Calculated properties

Calculations on C13H10CdFNO5 (P-1, #2) with r²SCAN+rVV10 yield a nearest neighbours (H–O) of 0.98 Å, a nearest neighbours (H–C) of 1.08 Å, a nearest neighbours (C–O) of 1.26 Å, a nearest neighbours (N–C) of 1.33 Å, a nearest neighbours (C–F) of 1.35 Å and a nearest neighbours (C–C) of 1.38 Å.